formula, space group, method, calculated density [g/cm3], cohesive energy of the solid [eV atom⁻¹], N(E_F) [per eV per atom]
GaThN, Cmcm, r²SCAN+rVV10, 8.50, 6.03, 0.243